Simulation summary

r2SCAN-D4//ωB97X-D3(BJ) run on gaseous RhCp(NCMe)⁻, doublet, anion of: (acetonitrile)(cyclopentadienyl)rhodium finished: electronic energy of the quartet relative to the doublet = 0.87 eV